compound & symmetry & case & theory & remark & result & experimental value \\
\hline
Ag$_2$MnGeSe$_4$ & I-4 & - & r2SCAN & - & lowest optical phonon frequency ω$_{opt}$(Γ) 19 1/cm & - \\
Fe$_8$Ir & I4/mmm & - & r2SCAN+DMFT at 600 K with a fixed double counting, paramagnetic, with an assumed rate for phonons & - & DMFT resistivity at 600 K 68 μΩ cm; S (DMFT, 600 K) -0.1 μV/K & - \\
Sc2Mo & P4/nmm & (001) surface & r2SCAN+rVV10 & - & surface energy per unit area 1.1 J/m^2 & - \\
hexagonal diamond silicon & - & (11-20) surface plane & r2SCAN & - & surface energy per unit area 1.4 J/m^2 & Si (Fd-3m): surface energy 1.24 J/m² \\
CaBeO$_2$ & P3$_1$21 & temperature: 300, grain: 1 & Boltzmann equation in r2SCAN & - & directionally averaged lattice thermal conductivity κ$_L$ at 300 K from the r2SCAN phonon BTE 9.35 W/m-K; lowest directional κ$_L$ at 300 K (r2SCAN, phonon BTE) 8.75 W/m-K; lattice thermal conductivity anisotropy ratio κ$_{max}$/κ$_{min}$ at 300 K (BTE, r2SCAN) 1.21; mean relative spectral width of the phonon modes at 300 K from Boltzmann transport theory at the r²SCAN level 1.66 %; off-diagonal share of the lattice thermal conductivity at 300 K from r2SCAN Boltzmann transport 5.08 %; average lattice thermal conductivity at 300 K for a grain size of 1 nm (BTE, r2SCAN) 1.35 W/m-K & - \\
Cu2Ga2Te3S & C2 & temperature: 300, mass of: S, mass: 127.6 & Boltzmann equation in r2SCAN, with S's mass set to 127.6 & - & relative coherence contribution to the lattice thermal conductivity at 300 K (BTE, r2SCAN, one element's mass changed) 1.12 %; four-phonon contribution to the total scattering rate of heat-carrying phonons at 300 K with one element's mass modified (BTE, r2SCAN) 12.6 %; mean free path above which phonons carry half of the heat at 300 K (Boltzmann transport equation, r²SCAN, altered mass for one element) 100.2 nm; r2SCAN phonon thermal conductivity in the a direction at 300 K from Boltzmann transport theory with one element's mass artificially altered 8.17 W/m-K; b-axis lattice thermal conductivity at 300 K (BTE, r2SCAN) with the atomic mass of one element changed 7.50 W/m-K; lattice thermal conductivity along the c axis at 300 K (BTE, r2SCAN, one element's mass modified) 7.57 W/m-K & - \\
Cd$_4$BeS$_5$ & I-4 & - & r2SCAN & - & magnetic moment per atom 0.0 Bohr magnetons per atom & - \\
SrTb$_2$O$_4$ & Pnma & (001) surface plane & r2SCAN & 4f levels left out & ionization potential 5.4 eV & - \\